First-principles data

At the transition-state theory on optB88-vdW//r2SCAN+rVV10 level, the reaction [C4H7O2]* + Hf(NMe2)4 → NMe2* + [C4H7O2]Hf(NMe2)3 (Hf(NMe2)4 = tetrakis(dimethylamido)hafnium) at a full inhibitor layer of butanoic acid (bound by nPrCOOH + OH* → C4H7O2* + H2O; 3.4 per nm²), less one molecule per cell, on a-SiO₂ slab with 4.1 surface OH per nm² (1.45 nm² slab cell, gas phase at 10 Pa) (remark: not checked against measurements; a higher saddle may lie on the way; an unconfirmed saddle; one patch of a glass that a learned potential made; the by-product is still bonded; the slab has a lower form; with estimated vibrations) shows a log10 of the site-normalized net reaction rate in s⁻¹ at 150 °C, with competing channels neglected of -5.9, a log10 of the site-normalized net reaction rate in s⁻¹ at 250 °C, with competing channels neglected of -5.8 and a log10 of the site-normalized net reaction rate in s⁻¹ at 350 °C, with competing channels neglected of -5.7.

According to r2SCAN ΔSCF, a Ga atom (neighbours O at 1.84, 1.85, 1.86 and 1.88 Å; nearest metal Ga at 2.87 Å; 2.15 Å from the defect) at an O vacancy (charge +2; the missing O was bonded to 4 Ga; nearest metals Ga at 2.1 Å, Ga at 2.1 Å, Ga at 2.1 Å, Ga at 2.2 Å and Ga at 3.3 Å) in amorphous In-Ga oxide (In:Ga = 1:2) (remark: not checked against measurements; a learned potential made the glass; without the cell's charged background, about 0.2 eV higher per unit of positive charge) has a Ga 2p BE shift vs. mean Ga BE of the defect-free film of 0.68 eV.

At the HSE06 on r2SCAN geometries level, a Ga atom (bonded to 4 O at 1.78 to 1.96 Å) in underdense amorphous InGaZnO₄ of density 4.75 g/cm³ (pristine structure from quench run 6) (remark: such values missed their lab check; a learned potential made the glass) shows a ⁷¹Ga NMR quadrupolar coupling parameter C_Q of -29.2 MHz.

According to rev-vdW-DF2, CFCOH on the (0001) surface of ruthenium has an adsorption-induced change in zero-point energy of 0.07 eV, a net QTAIM charge on the adsorbate of -0.50 e, an adsorbate-induced work function change, one adsorbate per 1.02 nm² of 0.08 eV and a highest adsorbate normal-mode frequency (harmonic approximation) of 3574 1/cm.

At the r2SCAN+rVV10 level, hexafluoroacetylacetone (enol) adsorbed on clean TiN (100) facet (surface cell area 1.16 nm²) (remark: not checked against measurements) shows an adsorption energy of the intact molecule, negative when bound of -3.35 eV.

According to CCSD(T)//ωB97X-D3(BJ), gas-phase dissociative attachment (e + Rh(NH₂) → NH₂ + Rh⁻) (remark: not checked against measurements; an atom's spin-orbit lowering may be too small) has a reaction threshold energy from thermochemistry at 0 K of 1.41 eV.

According to DFT-r2SCAN, C on Al's site next to Mg on Al's site in alpha-Al2O3 (R-3c) (charge 0) (remark: such values missed their lab check) has an O 1s binding energy shift from the defect-free crystal in the initial-state approximation, for one atom 2.8 Å from the defect centre (lower value of 2 site types at this distance) of -1.20 eV, an O 1s BE(defective) − BE(pristine), initial state only, single atom, higher-valued of 2 kinds of site at 2.8 Å from the defect centre of 0.28 eV, an initial-state O 1s BE shift vs. pristine bulk (one atom, 3.1 Å from defect center) of -0.62 eV, an initial-state O 1s BE shift vs. pristine bulk (one atom, 3.3 Å from defect center) of -0.50 eV, an O 1s binding energy shift from the defect-free crystal in the initial-state approximation, for one atom 3.4 Å from the defect centre (lower value of 2 site types at this distance) of -1.17 eV and an O 1s BE(defective) − BE(pristine), initial state only, single atom, higher-valued of 2 kinds of site at 3.4 Å from the defect centre of 0.23 eV.

At the DD-PBE0 on HSE06 geometries level, interstitial C next to interstitial N in diamond cubic Si (Fd-3m) (charge 0, spin 1/2, about Cs symmetry, nucleus: Si with 4 Si at 2.32 to 2.36 Å, 3.36 Å from the atom with the most spin, mean of 2 alike) shows a N↑ − N↓ in the atom's Voronoi cell of 0.040 electrons.

According to DFT-r2SCAN, interstitial Co in monoclinic HfO2 (P21/c) has a QTAIM charge of the Co atom with the defect in the +4 charge state of 1.53 e, a QTAIM charge of the Co atom with the defect in the +3 charge state of 1.39 e, a QTAIM charge of the Co atom with the defect in the +2 charge state of 1.09 e, a QTAIM charge of the Co atom with the defect in the 0 charge state of 0.40 e and a QTAIM charge of the Co atom with the defect in the -1 charge state of 0.04 e.

According to HSE06 (relaxed in HSE06), O-vacancy defect in a-In-Ga-Zn-O of metal composition In:Ga:Zn = 5:1:6 (atomic) (EF = E_CBM, μ = ½E(O₂)) (remark: a learned potential made the glass; not checked against measurements; some of its traps are shallow in r2SCAN, and may ionise in a larger cell) has a σ of the defect formation energy E^f over all sampled sites for q = 0 of 0.42 eV.

At the optB88-vdW//rev-vdW-DF2 level, MoOF₄ adsorbed on Mo(110) already carrying 8.0 O adatoms per square nanometre (supercell area of 1.12 nm²) (remark: the same calculation in rev-vdW-DF2 missed its lab check on clean surfaces; the layer rearranges into a higher form than its reference, and a lower one may exist; it may split as it lands) shows a coverage-induced change in adsorption energy from the clean surface (positive if weaker) of 1.41 eV.

According to r2SCAN ΔSCF on HSE06 geometries, an O atom (bonded to 3 Hf at 2.03 to 2.16 Å; 5.7 Å into the orthorhombic HfO2 from the interface) in a stack of (100)-oriented orthorhombic HfO₂ on amorphous SiO₂ (remark: atoms' shifts narrowly missed their lab check; one small model of the interface) has an O 1s core-level shift relative to the mean binding energy inside orthorhombic HfO₂ of -0.21 eV.